DFT results

formula & space group & theory & result \\
\hline
LiSrS & P4/nmm & r2SCAN, from the optical spectrum & free-carrier plasma frequency ω$_{p}$ 2.53 eV \\
(011)-oriented Cu$_{3}$TeSe$_{2}$ surface & Imm2 & r2SCAN & E$_{surf}$ 0.35 J/m2 \\